DFT results

Calculations on the (150) surface of NbNiB (Cmcm) (no spin) with r²SCAN yield a surface energy σ of 2.93 J m⁻². Calculations on Sc2Ni2Pb (Cmmm) with r²SCAN yield a bulk modulus K of 93 GPa.